Computed values

Crystal; Symmetry; System; Theory; Result
CdMg₅S₅Se; P3m1; -; r2SCAN; "Voigt–Reuss–Hill shear modulus 19.54 GPa; isotropic Young's modulus in the Voigt–Reuss–Hill (VRH) scheme 52.78 GPa; elastic stiffness constant C11 87.11 GPa; elastic stiffness constant C12 48.85 GPa; elastic stiffness constant C13 42.05 GPa"
AgCl₃; R-3m; -; PBEsol; computed band gap Eg 0.49 eV
Sc₄AgNi₂Zn; R-3m; -; HSE06; average DOS within approximately ±0.2 eV of the Fermi level 0.583 states/eV per atom
GeBi₆Te₁₀; R-3m; (0001)-plane biaxial strain: -3.6%, cell clamped out of plane; GFN1-xTB (tight binding); "strain energy 38.37 meV/atom; half-trace of the in-plane stress tensor (compression negative) -6.378 GPa"